* Si(100)-(2×1):F with one F per dimer atom, etch step (*Si)2(*SiF)SiF + HF(g) → (*Si)2SiF2 + *SiHF (HF breaking the Si-Si dimer bond; doped with As; As in place of a subsurface Si, two bonds from the site), 1.18 nm² slab model: RPBE//r2SCAN+rVV10 (remark: r2SCAN+rVV10 missed its lab check on barriers; a state is metallic, and so sensitive to the k-mesh; for very heavy doping, and the dopant's effect is uncertain by about 0.1 eV) E$_{act}$ (adsorbed reactants → TS) 1.54 eV, barrier height relative to the separated reactants 1.54 eV, ΔE‡_rev 2.34 eV
* densified vitreous SiO$_{2}$, reaction Si-O + H2O → Si-OH + H-O of one molecule with one Si-O bond, one typical bond, r = 1.63 Å, θ(Si–O–Si) = 131°, nearest neighbors of attacked Si: 4 O, of leaving O: 2 Si: PBE0-D3(BJ) on r2SCAN+rVV10 geometries (remark: barely checked against measurements; the glass is a bond-switching model; other bonds change too; probably about 0.2 eV too low, to judge by coupled cluster on molecules; includes the molecule's move from another atom, where it may react more easily; the attacked bond doesn't fully break) barrier height from the molecule's lowest-energy configuration adjacent to the bond 1.79 eV